DFT results

Crystal & Symmetry & System & Functional & Remark & Result \\
\hline
POF$_{3}$ adsorbed on the Rh(111) surface & - & - & detailed balance with unit sticking on r2SCAN+rVV10//rev-vdW-DF2 & the same calculation in rev-vdW-DF2 missed its lab check on binding energies; some starts fell apart, so it may be short-lived; the slab's lower magnetic state isn't used & base-10 logarithm of the desorption rate constant in s⁻¹ at 200 °C 9.8; base-10 logarithm of the desorption rate constant in s⁻¹ at 300 °C 10.9; base-10 logarithm of the desorption rate constant in s⁻¹ at 400 °C 11.7 \\
Mo(110)-mediated fragmentation of Zn(C$_{2}$H$_{5}$)* into Zn* and C$_{2}$H$_{5}$* & - & - & r2SCAN+rVV10//rev-vdW-DF2 & the same calculation in rev-vdW-DF2 missed its lab check & E$_{TS}$ − E$_{IS}$, with the adsorbed reactant as initial state 0.13 eV \\
Cl on O's site in amorphous Ga-Zn oxide (Ga:Zn = 2:1) & - & at an O site originally bonded to Ga at 1.84 Å, Ga at 1.86 Å, Ga at 1.87 Å & DD-PBE0 & a learned potential made the glass; not checked against measurements; one site in one model; the ion has left its site, so it's more like an interstitial near a neutral vacancy & (-1/+1) transition level below the conduction band 1.08 eV \\
aluminum vacancy diffusion along the Σ3(112)[1$\bar{1}$0] STGB in CsCl-structured RhAl & - & - & PBEsol & not checked against measurements & segregation energy relative to the same defect in bulk RhAl (negative = favourable) 0.17 eV \\
amorphous Ta2O5 with 4.7 OH per nm² & - & reaction Mo(cht)(CO)3 → Mo(cht)(CO)2* + CO (Mo(cht)(CO)3 = tricarbonyl(cycloheptatriene)molybdenum), 1.27 nm² cell, gas at 10 Pa & transition-state theory on rev-vdW-DF2//r2SCAN+rVV10 & not checked against measurements; one patch of a glass that a learned potential made; other bonds change too; the slab has a lower form & E$_{a}$ for desorption of the gaseous product (Arrhenius, 250 °C) 0.35 eV; 250 °C desorption rate constant of the gaseous product, as log10(k/s⁻¹) 12.0 \\
zinc-blende SiGe & - & Si interstitial (Si$_{\mathrm{i}}$), ordered alloy, total magnetic moment 1 μB for q = +1 and 0 μB for q = 0 & HISS & one charge is never the lowest (negative U); one vibration describes it poorly; such values missed their lab check & Huang–Rhys S of the final charge state +1 after a vertical transition at the geometry of charge state 0 29; effective phonon energy at charge +1, +1/0 configuration coordinate 11 meV; Huang–Rhys S of the final charge state 0 after a vertical transition at the geometry of charge state +1 25; effective phonon energy at charge 0, +1/0 configuration coordinate 15 meV; PL FWHM (0 K, electron capture, initial charge +1) 0.13 eV \\
a-Si$_{3}$N$_{4}$ surface bearing 4.3 NH$_{2}$ groups and 4.3 NH groups per nm² & - & reaction Ru(dmbd)(CO)3 → RuC9H10O3(NH2)* (in which the surface's Si-N bond parts, with what it took from the surface in brackets; Ru(dmbd)(CO)3 = tricarbonyl(2,3-dimethylbutadiene)ruthenium) at a full inhibitor layer of acetic acid (bound by AcOH + NH2* → C2H3O2* + NH3; 4.3 per nm²), less one molecule per cell,, in-plane cell area 1.16 nm² & ωB97M-V//r2SCAN+rVV10 & not checked against measurements; an unconfirmed saddle; its edge-sharing tetrahedra may be unusually reactive; one patch of a glass that a learned potential made; the slab has a lower form & ΔE$_{TS}$ (vs. separated reactants) 0.96 eV; transition-state energy relative to the adsorbed state 1.78 eV; E$_{TS}$(inhibited) − E$_{TS}$(uninhibited), each at its best site -0.11 eV \\
CoSi$_{2}$ & Fm$\bar{3}$m, cubic & Rh interstitial (Rh$_{\mathrm{i}}$) & PBEsol + defect scattering theory & not checked against measurements & residual resistivity increase per at.% of defects, dilute limit 5.97 μΩ cm per at.% \\
Y,Ce-codoped polar orthorhombic (Pca2_1) Hf$_{0.5}$Zr$_{0.5}$O$_{2}$ with Y on 12.5% and Ce on 6.25% of the cation sites and compensating vacancies on 3.12% of the O sites & - & stress-free, one Hf$_{13}$Zr$_{13}$Y$_{4}$Ce$_{2}$O$_{62}$ SQS, monodomain, 1 = long axis, 3 = polarization direction with fluorite as the nonpolar reference & r2SCAN & not checked against measurements; the polar phase is strongly distorted; a more distorted form of the stress-free polar phase is lower & d31 piezoelectric coefficient 1.5 pm/V; d32 piezoelectric coefficient -1.3 pm/V; d15 piezoelectric coefficient 2.2 pm/V; d24 piezoelectric coefficient 12.7 pm/V \\
δ-ZnCl2(100) & - & reaction Zn(en)* + 2 Cl* → Zn vacancy + ZnCl2(en)(g) (en = ethylenediamine) at a top Zn atom (originally bonded to 4 Cl), 1.82 nm² cell & ωB97M-V//r2SCAN+rVV10 & not checked against measurements & energy to desorb the etch product 2.20 eV \\
gas-phase dissociative electron attachment e⁻ + C3H8 → iPr + H⁻ & - & parent molecule: propane & CCSD(T)//ωB97X-D3(BJ) & not checked against measurements & thermochemical onset at 0 K 3.43 eV \\
unsupported 5-cation-layer (111) slab cleaved from ferroelectric o-Hf$_{0.5}$Zr$_{0.5}$O$_{2}$ (Pca21) & - & polar axis c, Hf and Zr in alternate planes, at +1.5% biaxial strain, with 1 × (OH⁻ added on the positive face and H⁺ added on the negative face) per 47 Å² cell & r2SCAN+rVV10 & the same calculation in HSE06 missed its lab check; sensitive to the arrangement of H; the k-mesh can miss a band edge & ionization energy from the bulk VBM at the positive polar surface 6.99 eV; IP (bulk VBM, P⁻ surface) 6.30 eV \\